| compound | case | theory | remark | result |
|---|---|---|---|---|
| the reaction Al(C2H5)3F* → Al(C2H5)2F* + C2H5* on Al-terminated Al3Ti(110) | - | harmonic transition-state theory on rev-vdW-DF2 | this method missed its lab check on barriers | lg(k_fwd/s⁻¹) at 200 °C 7.6; lg(k_fwd/s⁻¹) at 300 °C 8.4; lg(k_fwd/s⁻¹) at 400 °C 8.9; log10 of the reverse reaction rate per site in s⁻¹ at unit coverages and 300 °C 6.4 |
| the reaction Rh(C2H4)2(Cp)* → Rh(C2H4)2* + (Cp)* on Rh(111) | - | harmonic transition-state theory on rev-vdW-DF2 | this method missed its lab check on barriers; the path may rise further; only an estimate, as no saddle converged | lg(k_fwd/s⁻¹) at 200 °C 8.0; lg(k_fwd/s⁻¹) at 300 °C 8.9; lg(k_fwd/s⁻¹) at 400 °C 9.6; log10 of the reverse reaction rate per site in s⁻¹ at unit coverages and 300 °C -7.9; log10 of the reaction probability per gas-surface collision at 300 °C 0.0 |
| reaction Al(CH2CHCH2)(N(CH3)2)* → Al(N(CH3)2)* + CH2CHCH2* on Al/Ni-terminated NiAl(110) | - | harmonic transition-state theory on RPBE//rev-vdW-DF2 | - | lg(k_fwd/s⁻¹) at 200 °C 4.3; lg(k_fwd/s⁻¹) at 300 °C 5.8; lg(k_fwd/s⁻¹) at 400 °C 6.9; log10 of the reverse reaction rate per site in s⁻¹ at unit coverages and 300 °C 8.0 |
| reaction MoH2(Cp)* → MoH(Cp)* + H* on Mo(321) | - | harmonic transition-state theory on RPBE//rev-vdW-DF2 | the barrier may be far too high, as the path may not begin at the reactant's lowest pose | lg(k_fwd/s⁻¹) at 200 °C 13.0; lg(k_fwd/s⁻¹) at 300 °C 13.1; lg(k_fwd/s⁻¹) at 400 °C 13.1; log10 of the reverse reaction rate per site in s⁻¹ at unit coverages and 300 °C 10.9 |
| SiCl3CH3(ads) → SiCl2CH3(ads) + Cl(ads) on hexagonal MoSi2(10-11) (Si termination) | - | harmonic transition-state theory on rev-vdW-DF2 | this method missed its lab check on barriers | lg(k_fwd/s⁻¹) at 200 °C 2.8; lg(k_fwd/s⁻¹) at 300 °C 4.4; lg(k_fwd/s⁻¹) at 400 °C 5.5; log10 of the reverse reaction rate per site in s⁻¹ at unit coverages and 300 °C -0.9; log10 of the reaction probability per gas-surface collision at 300 °C -8.0 |
| CHC* → C2* + H* step on the Ni-terminated δ-Ni2Si(100) slab (axes b < a < c) | - | harmonic transition-state theory on rev-vdW-DF2 | this method missed its lab check on barriers | lg(k_fwd/s⁻¹) at 200 °C 4.5; lg(k_fwd/s⁻¹) at 300 °C 5.9; lg(k_fwd/s⁻¹) at 400 °C 6.9; log10 of the reverse reaction rate per site in s⁻¹ at unit coverages and 300 °C 8.5 |
| the reaction Si2H6* → SiH3SiH2* + H* on Ir(111) precovered with 7.8 Si per nm² | 1.03 nm² cell | harmonic transition-state theory on optB88-vdW//rev-vdW-DF2 | the same calculation in rev-vdW-DF2 missed its lab check on clean surfaces' barriers | lg(k_fwd/s⁻¹) at 200 °C 8.3; lg(k_fwd/s⁻¹) at 300 °C 8.8; lg(k_fwd/s⁻¹) at 400 °C 9.2; log10 of the reverse reaction rate per site in s⁻¹ at unit coverages and 300 °C 1.0; log10 of the reaction probability per gas-surface collision at 300 °C -2.5 |
| the reaction SiH4* + Br* → SiH3* + HBr* on Si-terminated TiSi(210) (axes b < c < a) | - | harmonic transition-state theory on rev-vdW-DF2 | this method missed its lab check on barriers; only an estimate, as no saddle converged | base-10 logarithm of the per-site forward rate constant in s⁻¹ at 200 °C and unit coverages -0.7; base-10 logarithm of the per-site forward rate constant in s⁻¹ at 300 °C and unit coverages 1.9; base-10 logarithm of the per-site forward rate constant in s⁻¹ at 400 °C and unit coverages 3.7; log10 of the reverse reaction rate per site in s⁻¹ at unit coverages and 300 °C 11.5 |
| breakdown of CHCHCHCCCO already adsorbed on ruthenium (10-11) into CHCHCHCC* and CO* | - | harmonic transition-state theory on rev-vdW-DF2 | this method missed its lab check on barriers | lg(k_fwd/s⁻¹) at 200 °C 8.8; lg(k_fwd/s⁻¹) at 300 °C 9.6; lg(k_fwd/s⁻¹) at 400 °C 10.1; log10 of the reverse reaction rate per site in s⁻¹ at unit coverages and 300 °C 1.3 |
| surface reaction CH3CH2OH_ads → CH3CH2O_ads + H_ads on single-crystal Cu(111) | - | harmonic transition-state theory on rev-vdW-DF2 | this method missed its lab check on barriers | lg(k_fwd/s⁻¹) at 200 °C 2.8; lg(k_fwd/s⁻¹) at 300 °C 4.6; lg(k_fwd/s⁻¹) at 400 °C 5.8; log10 of the reverse reaction rate per site in s⁻¹ at unit coverages and 300 °C 3.9; log10 of the reaction probability per gas-surface collision at 300 °C -7.5 |
| surface reaction AlHCl_ads → AlH_ads + Cl_ads on single-crystal W(110) | - | harmonic transition-state theory on optB88-vdW//rev-vdW-DF2 | the same calculation in rev-vdW-DF2 missed its lab check on barriers | lg(k_fwd/s⁻¹) at 200 °C 6.8; lg(k_fwd/s⁻¹) at 300 °C 7.7; lg(k_fwd/s⁻¹) at 400 °C 8.4; log10 of the reverse reaction rate per site in s⁻¹ at unit coverages and 300 °C 9.0 |
| reaction Co(iPr-amd)2* → Co(iPr-amd)* + iPr-amd* on Al/Co-terminated CoAl(110) | iPr-amd: N,N'-diisopropylacetamidinate | harmonic transition-state theory on rev-vdW-DF2 | this method missed its lab check on barriers; the program warned about an electronic state; the saddle has no imaginary mode on a rigid slab; DFT didn't follow the whole path | lg(k_fwd/s⁻¹) at 200 °C 4.1; lg(k_fwd/s⁻¹) at 300 °C 5.2; lg(k_fwd/s⁻¹) at 400 °C 5.9; log10 of the reverse reaction rate per site in s⁻¹ at unit coverages and 300 °C -5.0 |